[DFT-r2SCAN] Ca2MgAu4Zn3 in P-4m2: field gradient Vzz (Ca) = 1.03 ×10²¹ V/m², field gradient's asymmetry (Ca) = 0.21, quadrupole coupling size (Ca) = 1.01 MHz, highest NQR line (Ca) = 0.216 MHz, field gradient Vzz (Mg) = -0.13 ×10²¹ V/m², field gradient's asymmetry (Mg) = 0.00